DFT results

Crystal, Symmetry, System, Functional, Remark, Result, lab value
SnSe2, Fdd2, -, PET-OMat-S+D3(BJ) (machine-learned potential), -, formation energy -0.3 eV per atom, SnSe2 (P-3m1): formation enthalpy = -124.7 kJ/mol (298 K)
PbZrF₆, -, "slab cut parallel to the (110) plane, ≈9 Å thick, F → Br substitution at the outermost F sites", MGGAC, -, ionization energy 7.8 eV, -
Ba₂TaN₃, "C2/c, no. 15", "(001) facet, t_film = 6.6 Å", GGA-PBEsol, -, electron affinity 1.7 eV, -
HfMnAu₄, "P4/mmm, no. 123", "Sc-on-Hf substitution (Sc(Hf)), site fraction 1/4", GGA-PBEsol, -, density of states within about 0.4 eV of the Fermi level 0.387 states/eV per atom; spin polarisation near the Fermi level 17.23 %; net spin moment of the cell 15.61 μB; largest spin moment on one atom 3.965 μB, -
NbVNi, Amm2, "Ta substituting for V (site 1 of 3), 1 in 12", r2SCAN+SOC, -, substitution energy 0.7 eV, -
TiMo₃S₇Se, "Pm, no. 6", "neutral S monovacancy (V(S)) (site 3 of 7), 24 atoms per supercell, pure elements as reference", r2SCAN+D3(BJ), -, formation energy 2.6 eV, -
CaCu₃Si₄O₁₂, "Im3̄, no. 204", -, LDA, -, computed band gap 0.7 eV, -
WPd₅Cu₄, "P4/mmm, no. 123", "(110) facet, t_film = 7.9 Å", optB88-vdW, -, density of states within about 0.2 eV of the Fermi level 0.706 states/eV per atom, -
Ti₂ZrMoSe₈, "C2/m, no. 12", -, rVV10, -, formation energy -0.9 eV per atom, -
BaScP, "P4/nmm, no. 129", "neutral antisite Sc on the Ba sublattice (Sc(Ba)), 24 atoms/cell", r2SCAN+rVV10, -, density of states within about 0.4 eV of the Fermi level 0.873 states/eV per atom, -
SnSeTe, "Pnma, no. 62", "Sb-on-Sn substitution (Sb(Sn)), site fraction 1/8", PBEsol+D3(BJ), -, density of states within about 0.4 eV of the Fermi level 0.312 states/eV per atom, -
NbW3Mo6, P21/m, "(100) surface, 14.9 Å film", HSEsol, doubtful: it includes the strain energy of another functional's geometry, surface energy 3.8 J/m², -
MgO2, Pa-3, "Br substituting for O, 1 in 32", SevenNet-l3i5 (machine-learned potential), -, substitution energy 2.6 eV, -
SrRh2Sn2, P4/nmm, "(100) surface, 4.5 Å film", r²SCAN, -, density of states within about 0.2 eV of the Fermi level 0.465 states/eV per atom, -
BaCa₂P₂, "P3̄m1, no. 164", "(101̄1) facet, t_film = 3.6 Å", HSE, -, computed smallest direct gap 2.118 eV, -
TiWMo2Si8, P4/mmm, -, r²SCAN, -, density of states within about 0.4 eV of the Fermi level 0.207 states/eV per atom, -
LaBi2Sb2, Cmcm, "(001) surface, 4.7 Å film", r²SCAN, -, computed band gap 0.0 eV, -
Hg3Zn4S7, I-4m2, "Te substituting for S (site 2 of 4), 1 in 14", r²SCAN, -, lattice constant a 3.976 Å; lattice constant c 40.23 Å; mean distance from the doped site to its 4 nearest neighbours 2.668 Å; change in volume per atom 2.692 %, -
CuHg₂AlSe₄, "I4̄, no. 82", "Cd-on-Hg substitution (Cd(Hg)) (site 1 of 2), site fraction 1/8", revPBE0+SOC, -, computed widest gap near the Fermi level 1.537 eV; computed gap between filled and empty levels 1.537 eV, -
TaMnCo2, Fm-3m, -, GGA-PBEsol, -, volume 13 Å³ per atom, -
Cs2IrClBr5, I4mm, "(100) surface, 11.0 Å film", GGA-PBEsol, -, work function 5.9 eV, -
PtGeSb, "P2₁/c, no. 14", "(010) facet, t_film = 12.9 Å", SG4, doubtful: it includes the strain energy of another functional's geometry, surface energy 1.2 J/m², -
NbIr3, Pm-3m, "(311) surface, 7.0 Å film", HSE, -, work function 4.6 eV, -
TlAu₃O₆, "C2/m, no. 12", "ultrathin sheet, 1L nanosheet", r2SCAN+rVV10, -, ionization energy 6.8 eV, -